DFT results

When Al₃V₅(100) (I-4m2) (5.5-Å-thick slab) is calculated with HSEsol, the density of states within about 0.2 eV of the Fermi level is 0.688 states/eV per atom.
When AuInSr(100) (Pnma) (15.3-Å-thick slab) is calculated with HSE06 hybrid DFT, the density of states within about 0.2 eV of the Fermi level is 0.484 states/eV per atom.